| formula | symmetry | functional | remark | net magnetic moment μ [Bohr magnetons per atom] |
|---|---|---|---|---|
| α-BiTaO4 | - | HSE06+D3 | - | 0.0 |
| trigonal InGeTe3 | P-31m | r2SCAN | - | 0.0 |
| Y3In2Ga3O12 garnet | - | r2SCANh | - | 0.0 |
| orthorhombic potassium copper selenide (KCuSe2) | Pmmm | rev-vdW-DF2 | - | 0.0 |
| triclinic titanium oxide (Ti11O18) | P1 | r2SCAN | the magnetic order is undecided | 0.0 |
| monoclinic Te3Se | C2/m | r2SCAN+rVV10 | - | 0.0 |
| monoclinic NaCrP2O7 | C2 | r2SCAN+U | - | 0.0 |
| orthorhombic magnesium zinc selenide (MgZn2Se3) | Cmc2_1 | HSE06 | - | 0.0 |
| orthorhombic TbNi(SO4)(OH)3 | Pnma | r2SCAN+U | 4f moments left out | 0.0 |
| AgCu2SbTe4 | I-42m | r2SCAN+rVV10 | - | 0.0 |
| hexagonal barium yttrium magnesium oxide (BaY6Mg2O12) | P-6 | r2SCAN | - | 0.0 |
| V3CP | Cmcm | PBEsol | - | 0.0 |
| tetragonal intermetallic Ba2PdGa7 | P4mm | r2SCAN | - | 0.0 |
| orthorhombic cadmium zinc sulfide (Cd2ZnS3) | Imm2 | r2SCAN+rVV10 | - | 0.0 |
| monoclinic Cu2Ga2TeS3 | C2 | r2SCAN+rVV10 | - | 0.0 |
| Ba3Yb2O5Te | P4/mmm | r2SCAN | the magnetic order is undecided | 0.0 |
| stannite-type Cu2HgSiTe4 | - | r2SCAN+rVV10 | - | 0.0 |
| NbGeAs | P4/nmm | r2SCAN | - | 0.0 |
| hexagonal intermetallic Pd6Cu7 | P6_3/mmc | r2SCAN | - | 0.0 |
| Li3Sc5O8 | P-4m2 | r2SCAN | - | 0.0 |
| orthorhombic potassium iron fluoride (KFeF4) | Cmcm | r2SCAN+U | - | 0.0 |
| BaZn2As2 | Pnma | HSE06+D3 | - | 0.0 |
| cubic copper hafnium telluride (Cu3HfTe4) | P-43m | rev-vdW-DF2 | - | 0.0 |
| G-type Ce2Si2O7 | - | r2SCAN | the magnetic order is undecided | 0.2 |